DFT results

Calculations on an In atom (with a share of the trapped electrons; neighbours O at 2.15, 2.16, 2.21 and 2.23 Å; nearest metal In at 2.89 Å; 2.04 Å from the defect) at an O vacancy (charge 0; the missing O was bonded to 2 In and 1 Ga; nearest metals In at 1.9 Å, In at 2.0 Å, Ga at 2.9 Å, Zn at 3.9 Å and Zn at 4.0 Å) in InGaZnO4 in a low-density amorphous state at 5.53 g/cm³ with LAK ΔSCF on r2SCAN geometries (remark: not checked against measurements; a learned potential made the glass) yield an indium 3d core-level binding energy minus its mean value in the film without defects of -0.32 eV.